Calculated properties

ordered Cd₀.₇₅Hg₀.₂₅Te (R3m, #160)
functional: DFT-r2SCAN
lowest optical phonon at the zone centre (negative if imaginary): 19.66 cm⁻¹

ZrIr2Zn (P4/mmm), -1.5% biaxial strain in the (110) plane
functional: PET-OMat-S (machine-learned potential)
lowest optical phonon at the zone centre (negative if imaginary): 115.7 cm⁻¹

TaCo₃S₄ (P4̄3m, #215)
functional: DFT-PBEsol
remark: not the ground state; doubtful: the run may have ended in a false, metastable or unconverged electronic or spin state
lowest optical phonon at the zone centre (negative if imaginary): 102.6 cm⁻¹

TeSe₃O₈ (Ama2, #40)
functional: PET-OMat-S+D3(BJ) (machine-learned potential)
lowest optical phonon at the zone centre (negative if imaginary): -52.35 cm⁻¹

Mn₃CdN (Pm3̄m, #221)
functional: PET-OMat-S (machine-learned potential)
remark: not the ground state
lowest optical phonon at the zone centre (negative if imaginary): 157.2 cm⁻¹

RbTlSb₂S₄ (C2, #5)
functional: DFT-HSE06
remark: doubtful: it relaxed to a cell whose proportions differ from the given one's by over 8%
lowest optical phonon at the zone centre (negative if imaginary): 13.56 cm⁻¹

Be3ZnSeTe3 (Pm), +1% biaxial strain in the (100) plane
functional: GFN1-xTB (tight binding)
lowest optical phonon at the zone centre (negative if imaginary): 64.12 cm⁻¹

CdZn3O4 (R3m), -0.8% biaxial strain in the (11-20) plane
functional: DFT-PBEsol
lowest optical phonon at the zone centre (negative if imaginary): 38.72 cm⁻¹